Computed values

When PtRuZrMg (No. 216) is calculated with r2SCAN, the dNN(Mg–Pt) is 2.78 Å, the dNN(Mg–Ru) is 2.78 Å and the dNN(Zr–Ru) is 2.78 Å.
When Ag₂TeBr₆ (No. 148) is calculated with r2SCAN+rVV10, the electron band mass is 2.20 m₀.
We ran HSE06 on N₂S₃O₂ (No. 15) and found that its computed minimum direct band gap is 2.30 eV and its computed band gap with SOC is 2.15 eV.
When Ag₄Sr₂GeSb₃ (No. 115) is calculated with r2SCAN+rVV10, the density of states at the Fermi level with spin-orbit coupling is 0.24 per eV per atom.